DFT results

formula	system	method	remark	result
Ru in place of one Mo atom 0.7 Å below the stepped Mo(321) surface	-	RPBE on rescaled rev-vdW-DF2 geometries	the same calculation in rev-vdW-DF2 missed its lab check on pure metals	formation energy of substitutional Ru on the Mo site (referenced to the elemental solids) 0.00 eV; seg. energy (ref. like site at depth 4.0 Å, negative favors this site) -0.51 eV
Mo3Si(110) slab containing one Si_Mo antisite defect 4.1 Å from its Si-terminated surface	-	BEEF-vdW on rescaled rev-vdW-DF2 geometries	the same calculation in rev-vdW-DF2 missed its lab check on pure metals	formation energy of substitutional Si on the Mo site (referenced to the elemental solids) 1.04 eV
chlorine incorporated at one Si lattice site 4.5 Å beneath the CoSi2(111) surface (Si-terminated)	-	RPBE on rescaled rev-vdW-DF2 geometries	the same calculation in rev-vdW-DF2 missed its lab check on pure metals; the thin clean slab is slightly more stable with its upper planes slid	substitutional formation energy E_f (μ_Cl from gaseous HCl minus 1/2 H2, μ_Si from bulk solid Si) 3.60 eV; seg. energy (ref. like site at depth 6.1 Å, negative favors this site) -0.02 eV
molybdenum incorporated at one Al lattice site 5.4 Å beneath the Al3Ti(110) surface (Al-terminated)	-	rev-vdW-DF2	this method missed its lab check on pure metals	formation energy of substitutional Mo on the Al site (referenced to the elemental solids) 1.28 eV
molybdenum incorporated at one Si lattice site 1.9 Å beneath the TaSi2(10-12) surface (Si-terminated)	-	rev-vdW-DF2	this method missed its lab check on pure metals	formation energy of substitutional Mo on the Si site (referenced to the elemental solids) 1.80 eV; seg. energy (ref. like site at depth 4.2 Å, negative favors this site) -0.31 eV
substitutional Al on the Ni site in amorphous Ni50Ta50	mean of the per-site values	RPBE on r2SCAN geometries	not checked against measurements; a learned potential made the glass; only 2 sites gave a value	E_f of the substitutional defect relative to bulk Al and bulk Ni -0.10 eV
O_Rh defect 4.3 Å beneath the Al/Rh-terminated (110) surface of RhAl	O shifts off the site during geometry optimization	r2SCAN+rVV10 on rescaled rev-vdW-DF2 geometries	the same calculation in rev-vdW-DF2 missed its lab check on pure metals; run without spin, though it may be magnetic	reaction energy for substituting O for Rh, consuming H2O(g) and releasing H2(g) and Rh(s) 3.05 eV
Ni in place of one Ta atom 4.0 Å below the Al-terminated Al3Ta(110) surface	-	BEEF-vdW on rescaled rev-vdW-DF2 geometries	the same calculation in rev-vdW-DF2 missed its lab check on pure metals	substitutional formation energy referenced to ferromagnetic solid Ni and to solid Ta 0.80 eV
substitutional Ru on the Ti site in amorphous Ti35Al15N50	mean of the per-site values	r2SCAN meta-GGA	not checked against measurements; a learned potential made the glass	E_f of the substitutional defect relative to bulk Ru and bulk Ti 3.23 eV
C in place of one Si atom 5.3 Å below the Si-terminated ZrSi2(021) surface	axes c < a < b	BEEF-vdW on rescaled rev-vdW-DF2 geometries	the same calculation in rev-vdW-DF2 missed its lab check on pure metals	substitution energy E_subst with CH4 gas minus 2 H2 as the C source and solid Si as the Si sink 4.37 eV
bromine incorporated at one Si lattice site 0.4 Å beneath the NbSi2(10-12) surface (Si-terminated)	Br shifts off the site during geometry optimization	r2SCAN+rVV10 on rescaled rev-vdW-DF2 geometries	the same calculation in rev-vdW-DF2 missed its lab check on pure metals	substitutional formation energy E_f (μ_Br from gaseous HBr minus 1/2 H2, μ_Si from bulk solid Si) -1.34 eV; seg. energy (ref. like site at depth 4.1 Å, negative favors this site) -4.33 eV
Mg substituting for one Ta atom at a depth of 4.6 Å in Ta(110)	-	r2SCAN+rVV10 on rescaled rev-vdW-DF2 geometries	the same calculation in rev-vdW-DF2 missed its lab check on pure metals	formation energy of substitutional Mg on the Ta site (referenced to the elemental solids) 1.09 eV
In substituting for one Rh atom at a depth of 5.2 Å in Rh(110)	-	RPBE on rescaled rev-vdW-DF2 geometries	the same calculation in rev-vdW-DF2 missed its lab check on pure metals	E_form(In_Rh) with respect to InH3(g) − 3/2 H2(g) and solid Rh -1.89 eV
In in place of one Co atom 2.1 Å below the Al/Co-terminated CoAl(110) surface	-	rev-vdW-DF2	this method missed its lab check on pure metals; metastable, as a structure with a displaced host atom lies over 1 eV lower	In_Co defect formation energy with chemical potentials from gas-phase InH3 minus 3/2 H2 for In and the ferromagnetic elemental solid for Co 0.40 eV; seg. energy (ref. like site at depth 4.1 Å, negative favors this site) -1.10 eV
In substituting for one Ir atom at a depth of 1.8 Å in Ir(100)	-	rev-vdW-DF2	this method missed its lab check on pure metals; the real surface reconstructs, unlike this one	E_form(In_Ir) with respect to InH3(g) − 3/2 H2(g) and solid Ir -1.29 eV; seg. energy (ref. like site at depth 3.8 Å, negative favors this site) 0.14 eV
substitutional B on the Ru site in amorphous Ru50Ta50	mean of the per-site values	r2SCAN meta-GGA	not checked against measurements; a learned potential made the glass; only 2 sites gave a value	E_f of the substitutional defect relative to bulk B and bulk Ru 0.28 eV